D022 VAl3 (space group I4/mmm), +2% biaxial strain in the (001) plane by RPBE -> mean Fermi velocity 2.106 10⁵ m/s
LaIn₃ (space group Pm3̄m, No. 221), +1.5% uniaxial strain along [110] by revPBE (remark: doubtful) -> mean Fermi velocity 5.718 10⁵ m/s
ZnIn₂ (space group Fm3̄m, No. 225), on the lattice of AuIn2 by WC (remark: doubtful) -> mean Fermi velocity 13.74 10⁵ m/s
NiAgCu₂ (space group I4/mmm, No. 139) by DFT (PBE) -> mean Fermi velocity 5.876 10⁵ m/s
Ag, +0.75% biaxial strain in the (001) plane by revPBE -> mean Fermi velocity 14.09 10⁵ m/s, Drude plasma energy (mean over directions) 8.989 eV, Drude plasma energy (in the basal plane) 8.989 eV, Drude plasma energy (along c) 8.990 eV, resistivity times mean free path, ρλ (mean over directions) 8.788 10⁻¹⁶ Ω m², resistivity times mean free path, ρλ (in the basal plane) 8.786 10⁻¹⁶ Ω m² [expt.: unstrained Ag (Fm-3m): plasma energy 9.1 eV (Drude, interband term separate), plasma energy 9.2 eV (Drude fit with constant interband permittivity), plasma energy 8.81 eV]
Ti (space group P6/mmm), at 3 GPa by DFT (LDA) -> mean Fermi velocity 2.531 10⁵ m/s
B32 LiGa, -3% biaxial strain in the (001) plane by DFT (PBE) -> mean Fermi velocity 6.208 10⁵ m/s, energy relative to the unstrained cell 5.048 meV/atom, mean in-plane stress, positive in tension -2.027 GPa
B2 CoAl (space group Pm3̄m, No. 221), +1% uniaxial strain along [001] by DFT (PBEsol) (remark: doubtful) -> mean Fermi velocity 2.920 10⁵ m/s